Simulation summary

crystal & space group & case & theory & frequency below which heat is carried in 100 nm grains (50%) [cm-1] & frequency below which heat is carried in 100 nm grains (90%) [cm-1] \\
\hline
Ba$_4$Cu$_2$O$_7$ & #14 & at 300 K & r2SCAN & 59 & 128 \\